Calculated properties

InSiP2N5 [P2_12_12_1, orthorhombic] was studied in HSE06, where its computed minimum direct band gap equals 3.06 eV.
Within HSE06, Th2PON [P3m1, trigonal] is found to have a computed minimum direct band gap of 2.18 eV.
K2Cd(TeO3)2 [R-3m, rhombohedral] was studied in r²SCANh, where its computed minimum direct band gap equals 4.77 eV, its computed band gap including spin-orbit coupling equals 4.76 eV and its mass per unit volume equals 4.60 g/cm^3.
BeSnF4 [Pbcn, orthorhombic] was studied in HSE06, where its computed minimum direct band gap equals 5.14 eV.